| Compound | Functional | Remark | Result |
|---|---|---|---|
| InGaSb₂(100) [zincblende (110)] with an Y₂SiO₅(10-1) overlayer, coincidence cell 2 | r2SCAN+rVV10 | - | work of separation 0.740 J/m²; shortest distance across 1.95 Å; interface dipole -0.877 eV |
| TaP(103) with a TiTe₂(0001) overlayer | r2SCAN+rVV10 | - | work of separation 0.486 J/m²; shortest distance across 3.00 Å; contact potential 0.0776 eV |
| Cr₃Si(100) with a Ti₄O₅(001) overlayer | r2SCAN+rVV10 | - | work of separation 3.71 J/m²; shortest distance across 1.97 Å; contact potential -1.82 eV |
| Mg(0001) with a NbGe₂(0001) overlayer | r2SCAN+rVV10 | - | work of separation 1.80 J/m²; shortest distance across 2.61 Å; contact potential 0.471 eV |
| AuSn(10-10) with a ScB₂(10-11) overlayer | r2SCAN+rVV10 | - | work of separation 2.00 J/m²; shortest distance across 2.13 Å; contact potential -0.543 eV |
| Bi₂TeO₆(010) with a triclinic HfZrO₄(001) [baddeleyite (001)] overlayer | r2SCAN+rVV10 | - | work of separation 2.35 J/m²; shortest distance across 2.09 Å; interface dipole -0.405 eV |
| hexagonal CdS(0001)B with a hexagonal MoS₂(0001) overlayer, coincidence cell 2 | r2SCAN+rVV10 | - | work of separation 0.398 J/m²; shortest distance across 2.57 Å; interface dipole -0.349 eV |
| MgSiAs₂(100) with a NiSi₂(110) overlayer, coincidence cell 2 | r2SCAN+rVV10 | this method failed a lab check: work of separation | work of separation 1.24 J/m² |
| ZrW₂(110) with a tetragonal MoO₂(101) overlayer, coincidence cell 2 | r2SCAN+rVV10 | - | work of separation 4.26 J/m²; shortest distance across 1.95 Å |
| TiN(100) with a PrMg(100) overlayer, coincidence cell 2 | r2SCAN+rVV10 | - | work of separation 1.57 J/m²; shortest distance across 2.56 Å; contact potential -0.118 eV |
| InN(10-10) with a SiS₂(010) overlayer | r2SCAN+rVV10 | - | work of separation 0.375 J/m²; shortest distance across 2.94 Å; interface dipole -0.835 eV |
| TaN(10-10) (P-62m) with a TaO₂(100) overlayer | r2SCAN+rVV10 | - | work of separation 4.42 J/m²; shortest distance across 2.14 Å; contact potential -0.557 eV |